Tl3NbS4 (I-43m): calculated and measured properties

Band gap: calculated: hybrid DFT (HSE06) 3.13 eV; WC 2.36 eV; G₀W₀@r2SCAN 3.49 eV; MGGAC 2.82 eV; r2SCAN+rVV10 2.60 eV; r2SCANh 3.30 eV; PBEsol+DMFT 2.54 eV; DFT (r2SCAN) 2.73 eV; DD-r2SCANH+SOC 3.03 eV; AM05 2.43 eV; DD-r2SCANH with spin-orbit coupling 2.95 eV; G0W0 with spin-orbit coupling 2.96 eV; DFT-PBEsol 2.26 eV; DFT-PBE 2.47 eV | lab: 2.5 eV (optical gap, optical transmittance edge)